First-principles data

COS [No. 160] by MACE-MPA-0+D3(BJ) (machine-learned potential) -> shear modulus (VRH average) 2.93 GPa, modulus of elasticity (Hill average) 7.84 GPa, stiffness matrix element C11 11.22 GPa, stiffness matrix element C12 6.55 GPa, stiffness matrix element C13 2.28 GPa, stiffness matrix element C33 29.85 GPa
Sr₂CaCoS₆ [No. 14], using the Sr₂CaIrS₆ cell parameters by r²SCAN -> shear modulus (VRH average) 22.88 GPa, modulus of elasticity (Hill average) 59.39 GPa, maximum local spin moment 1.133 μ_B, ν_VRH 0.298, longitudinal acoustic velocity (polycrystalline average) 4.822 km s⁻¹, v_t (polycrystal) 2.586 km s⁻¹
Ru₂Co₃Ni₂ [No. 160] by SevenNet-0 (machine-learned potential) (remark: not the ground state) -> shear modulus (VRH average) 45.22 GPa, modulus of elasticity (Hill average) 126.9 GPa, stiffness matrix element C11 302.5 GPa, stiffness matrix element C12 196.2 GPa, stiffness matrix element C13 161.5 GPa, stiffness matrix element C33 320.9 GPa
Hf₂Rh₂Zn [No. 127] by PET-OMat-S (machine-learned potential) -> shear modulus (VRH average) 24.00 GPa, modulus of elasticity (Hill average) 68.07 GPa, stiffness matrix element C11 143.0 GPa, stiffness matrix element C12 131.2 GPa, stiffness matrix element C13 132.4 GPa, stiffness matrix element C33 184.2 GPa
YSc₂ZnN [No. 123] by MACE-MPA-0 (machine-learned potential) -> shear modulus (VRH average) 60.79 GPa, modulus of elasticity (Hill average) 150.2 GPa, stiffness matrix element C11 160.1 GPa, stiffness matrix element C12 73.19 GPa, stiffness matrix element C13 51.87 GPa, stiffness matrix element C33 176.3 GPa
ordered Rb₀.₄Na₀.₆Br [No. 12] by PET-OMat-S+D3(BJ) (machine-learned potential) -> shear modulus (VRH average) 8.82 GPa, modulus of elasticity (Hill average) 22.61 GPa, ν_VRH 0.282, longitudinal acoustic velocity (polycrystalline average) 2.957 km s⁻¹, v_t (polycrystal) 1.630 km s⁻¹, Debye temperature from elastic wave velocities 170.4 K
ZnZrF₆ [No. 163] by SevenNet-0 (machine-learned potential) -> shear modulus (VRH average) 25.16 GPa, modulus of elasticity (Hill average) 57.33 GPa, stiffness matrix element C11 46.37 GPa, stiffness matrix element C12 6.41 GPa, stiffness matrix element C13 16.66 GPa, stiffness matrix element C33 78.96 GPa
ordered Ba₀.₂₅Ca₀.₇₅O [No. 221] by rigid-ion Morse (force field) -> shear modulus (VRH average) 48.29 GPa, modulus of elasticity (Hill average) 122.5 GPa, stiffness matrix element C11 198.1 GPa, stiffness matrix element C12 33.23 GPa, stiffness matrix element C44 33.23 GPa, ν_VRH 0.269
Ti₂FeAuCo₂Al₂ [No. 115] by SevenNet-l3i5 (machine-learned potential) (remark: not the ground state; doubtful: it relaxed to a cell whose proportions differ from the given one's by over 8%) -> shear modulus (VRH average) 45.57 GPa, modulus of elasticity (Hill average) 123.8 GPa, stiffness matrix element C11 220.2 GPa, stiffness matrix element C12 91.92 GPa, stiffness matrix element C13 128.0 GPa, stiffness matrix element C33 179.6 GPa
CdNi₅ [No. 65] by GGA-PBEsol -> shear modulus (VRH average) 75.54 GPa, modulus of elasticity (Hill average) 200.0 GPa, ν_VRH 0.324, longitudinal acoustic velocity (polycrystalline average) 5.484 km s⁻¹, v_t (polycrystal) 2.801 km s⁻¹, Debye temperature from elastic wave velocities 411.9 K
pyrite PtP₂ by r²SCAN -> shear modulus (VRH average) 133.4 GPa, modulus of elasticity (Hill average) 325.2 GPa, stiffness matrix element C11 437.7 GPa, stiffness matrix element C12 69.79 GPa, stiffness matrix element C44 107.4 GPa
CsKZnPb [No. 40] by PET-OMat-S (machine-learned potential) -> shear modulus (VRH average) 4.50 GPa, modulus of elasticity (Hill average) 11.78 GPa, ν_VRH 0.308, longitudinal acoustic velocity (polycrystalline average) 1.947 km s⁻¹, v_t (polycrystal) 1.026 km s⁻¹, Debye temperature from elastic wave velocities 97.37 K
Ta₇Co [No. 139] by PET-OMat-S (machine-learned potential) -> shear modulus (VRH average) 51.67 GPa, modulus of elasticity (Hill average) 142.1 GPa, stiffness matrix element C11 258.4 GPa, stiffness matrix element C12 159.2 GPa, stiffness matrix element C13 152.8 GPa, stiffness matrix element C33 253.6 GPa
Mo₂WCo₃AlGe₂ [No. 6] by PET-OMat-S (machine-learned potential) -> shear modulus (VRH average) 80.40 GPa, modulus of elasticity (Hill average) 212.6 GPa, ν_VRH 0.322, longitudinal acoustic velocity (polycrystalline average) 5.566 km s⁻¹, v_t (polycrystal) 2.853 km s⁻¹, Debye temperature from elastic wave velocities 399.2 K
NaCd2GaO4 [I-42m] by MACE-MPA-0 (machine-learned potential) -> shear modulus (VRH average) 24.02 GPa, modulus of elasticity (Hill average) 65.31 GPa, stiffness matrix element C11 118.1 GPa, stiffness matrix element C12 65.22 GPa, stiffness matrix element C13 72.09 GPa, stiffness matrix element C33 74.30 GPa
Ti₄MoAl₃ [No. 123] by PET-OMat-S (machine-learned potential) -> shear modulus (VRH average) 35.94 GPa, modulus of elasticity (Hill average) 97.95 GPa, stiffness matrix element C11 142.3 GPa, stiffness matrix element C12 123.0 GPa, stiffness matrix element C13 105.9 GPa, stiffness matrix element C33 127.0 GPa
Rb₂MoBr₅I [No. 107] by SevenNet-l3i5 (machine-learned potential) -> shear modulus (VRH average) 3.83 GPa, modulus of elasticity (Hill average) 10.09 GPa, stiffness matrix element C11 15.60 GPa, stiffness matrix element C12 4.91 GPa, stiffness matrix element C13 7.25 GPa, stiffness matrix element C33 12.15 GPa
Pb₂FeSbO₆ [No. 225] by PET-OMat-S (machine-learned potential) (remark: not the ground state) -> shear modulus (VRH average) 73.85 GPa, modulus of elasticity (Hill average) 190.2 GPa, stiffness matrix element C11 228.7 GPa, stiffness matrix element C12 110.0 GPa, stiffness matrix element C44 85.45 GPa, ν_VRH 0.288
Sc₈Si [No. 139] by MACE-MPA-0 (machine-learned potential) -> shear modulus (VRH average) 31.64 GPa, modulus of elasticity (Hill average) 80.74 GPa, stiffness matrix element C11 98.95 GPa, stiffness matrix element C12 17.47 GPa, stiffness matrix element C13 57.74 GPa, stiffness matrix element C33 93.29 GPa
CoIrF₆ [No. 147] by PET-OMat-S (machine-learned potential) -> shear modulus (VRH average) 25.16 GPa, modulus of elasticity (Hill average) 59.89 GPa, maximum phonon frequency at Γ (simulation cell) 586.9 1/cm, ΔE relative to the R3̄ configuration 79.05 meV per atom, ν_VRH 0.190, longitudinal acoustic velocity (polycrystalline average) 3.362 km s⁻¹
FeB₂ [No. 191] by PET-OMat-S (machine-learned potential) -> shear modulus (VRH average) 101.6 GPa, modulus of elasticity (Hill average) 260.5 GPa, stiffness matrix element C11 563.7 GPa, stiffness matrix element C12 261.2 GPa, stiffness matrix element C13 93.83 GPa, stiffness matrix element C33 168.3 GPa
CaNiSi₂ [No. 63] by PET-OMat-S (machine-learned potential) -> shear modulus (VRH average) 48.66 GPa, modulus of elasticity (Hill average) 123.8 GPa, ν_VRH 0.273, longitudinal acoustic velocity (polycrystalline average) 6.399 km s⁻¹, v_t (polycrystal) 3.578 km s⁻¹, Debye temperature from elastic wave velocities 461.9 K
KTaO₃ [No. 148] by SevenNet-0+D3(BJ) (machine-learned potential) -> shear modulus (VRH average) 31.00 GPa, modulus of elasticity (Hill average) 81.78 GPa, total energy with respect to the Pm3̄m structure 57.70 meV per atom, ν_VRH 0.319, longitudinal acoustic velocity (polycrystalline average) 4.473 km s⁻¹, v_t (polycrystal) 2.306 km s⁻¹; vs measured: KTaO3 (Pm-3m): shear modulus = 124 GPa, Young's modulus = 316 GPa, Poisson's ratio = 0.27
InSbTe2 [P4/mmm] by MACE-MPA-0 (machine-learned potential) -> shear modulus (VRH average) 14.10 GPa, modulus of elasticity (Hill average) 37.27 GPa, stiffness matrix element C11 52.13 GPa, stiffness matrix element C12 38.50 GPa, stiffness matrix element C13 13.01 GPa, stiffness matrix element C33 79.42 GPa
CdMg₅Te₆ [No. 156] by r²SCAN -> shear modulus (VRH average) 13.86 GPa, modulus of elasticity (Hill average) 37.12 GPa, stiffness matrix element C11 60.83 GPa, stiffness matrix element C12 29.26 GPa, stiffness matrix element C13 25.32 GPa
Nb₂V₃N₅ [No. 187] by PET-OMat-S (machine-learned potential) -> shear modulus (VRH average) 228.2 GPa, modulus of elasticity (Hill average) 556.6 GPa, stiffness matrix element C11 626.5 GPa, stiffness matrix element C12 160.7 GPa, stiffness matrix element C13 160.3 GPa, stiffness matrix element C33 774.9 GPa
Sc₂PdCu₂ [No. 139] by PET-MAD-S 1.6 (machine-learned potential) -> shear modulus (VRH average) 45.31 GPa, modulus of elasticity (Hill average) 117.9 GPa, stiffness matrix element C11 132.8 GPa, stiffness matrix element C12 85.98 GPa, stiffness matrix element C13 72.42 GPa, stiffness matrix element C33 162.2 GPa
Mn5HgSe3Te3 [P3m1] by SevenNet-l3i5 (machine-learned potential) -> shear modulus (VRH average) 9.53 GPa, modulus of elasticity (Hill average) 26.42 GPa, stiffness matrix element C11 49.81 GPa, stiffness matrix element C12 33.15 GPa, stiffness matrix element C13 30.24 GPa, stiffness matrix element C33 60.61 GPa
RuPt₅ [No. 12], under 16 GPa pressure by MACE-MPA-0 (machine-learned potential) -> shear modulus (VRH average) 114.0 GPa, modulus of elasticity (Hill average) 308.5 GPa, ν_VRH 0.353, longitudinal acoustic velocity (polycrystalline average) 4.946 km s⁻¹, v_t (polycrystal) 2.359 km s⁻¹, Debye temperature from elastic wave velocities 323.7 K
Ir₅Au [No. 123] by PET-OMAD-S (machine-learned potential) -> shear modulus (VRH average) 155.7 GPa, modulus of elasticity (Hill average) 399.2 GPa, stiffness matrix element C11 594.8 GPa, stiffness matrix element C12 154.3 GPa, stiffness matrix element C13 206.0 GPa, stiffness matrix element C33 442.1 GPa
LaSc₄Ga₅ [No. 123] by PET-OMAD-S (machine-learned potential) -> shear modulus (VRH average) 31.35 GPa, modulus of elasticity (Hill average) 82.61 GPa, stiffness matrix element C11 86.25 GPa, stiffness matrix element C12 66.50 GPa, stiffness matrix element C13 70.34 GPa, stiffness matrix element C33 94.33 GPa
HgCd₃S₃Te [No. 156], using the HgMg₃S₃Te cell parameters by MACE-MPA-0 (machine-learned potential) -> shear modulus (VRH average) 7.95 GPa, modulus of elasticity (Hill average) 22.85 GPa, stiffness matrix element C11 71.11 GPa, stiffness matrix element C12 57.76 GPa, stiffness matrix element C13 50.19 GPa, stiffness matrix element C33 82.64 GPa